Simulation summary

gupeiite (Fe<sub>3</sub>Si), Re at the Fe position (next to 8 Fe), 1/24 substitution / optB88-vdW / density of states within about 0.4 eV of the Fermi level 0.986 states/eV per atom / spin polarisation near the Fermi level 23.67 % / net spin moment of the cell 34.11 μB / largest spin moment on one atom 2.523 μB
CaNi4O8 (space group R-3m), Co substituting for Ni (site 1 of 2), 1 in 8 / DFT (PBEsol) / density of states within about 0.4 eV of the Fermi level 0.606 states/eV per atom / spin polarisation near the Fermi level 28.03 % / net spin moment of the cell 2.564 μB / largest spin moment on one atom 1.314 μB
Sc<sub>3</sub>TaNb<sub>2</sub>C<sub>6</sub> (space group C2/m, no. 12), neutral C vacancy (site 2 of 2), 36-site supercell / HSE06 hybrid DFT / density of states within about 0.4 eV of the Fermi level 0.152 states/eV per atom
Ti<sub>6</sub>Ni<sub>3</sub>AgAl<sub>2</sub> (space group I4mm, no. 107) / HSEsol / density of states within about 0.4 eV of the Fermi level 0.773 states/eV per atom